First-principles data

monoclinic MoCsBr₃ (space group C2/c, No. 15) by r²SCAN+U => computed energy band gap 2.48 eV
monoclinic Ag₂TeI₆ (space group C2/m, No. 12) by r2SCAN => D_calc 5.36 g/cm3, cohesive energy of the solid 1.94 eV atom⁻¹
orthorhombic Os₂RuNb₃Ge₃ (space group Ima2, No. 46) by r2SCAN => magnetization M 0.00 μ_B/atom
Be2GaC (space group P-3m1) by r2SCAN => magnetization M 0.00 μ_B/atom
tetragonal AlYTe₃ (space group I4̄m2, No. 119) by rev-vdW-DF2 => mean atomic volume 33.5 Å3/atom
orthorhombic FeMn₃Sc₂ (space group Cmcm, No. 63) by r2SCAN (remark: the magnetic order is undecided) => magnetization M 0.58 μ_B/atom
monoclinic manganese trichloride (space group C2/c, No. 15) by r²SCAN+U+rVV10 => mean atomic volume 21.6 Å3/atom
orthorhombic Be₃Cr₂Si (space group Cmcm, No. 63) by r2SCAN => mean atomic volume 9.9 Å3/atom